Computed values

With DFT-r2SCAN, we obtain for germanium at the coincidence-lattice interface of ruthenium (0001) with the titanium-terminated (111) face of TiN (substituting on the most open Ru site, one solute atom per 1.01 nm², matched at 16:13 surface cells, rotated by 13.9°, TiN strained by 0.3% and 0.3%) (remark: not checked against measurements; an idealized interface, with no sites tried inside the TiN) a segregation energy relative to a substitutional site in bulk Ru (negative = favorable segregation) of -0.58 eV.
Calculations on V at the (10-12)[1-210] symmetric tilt grain boundary in hcp Ru (substituting for Ru 1.9 Å from the boundary plane, one solute atom per 0.69 nm²) with DFT-r2SCAN (remark: this method missed its lab check) yield a segregation energy relative to a substitutional site in bulk Ru (negative = favorable segregation) of -0.20 eV.